Calculated properties

m-HfO₂, Sc incorporated on the Hf sublattice (Sc_Hf), charge +1, spin 1, about C1 symmetry, nucleus: Sc with 7 O at 2.11 to 2.21 Å, part of the defect, 2.16 Å from the atom with the most spin
functional: DD-PBE0 on HSE06 geometries
remark: a lower, rearranged state exists
spin density integrated over the atom's Voronoi cell: -0.016 electrons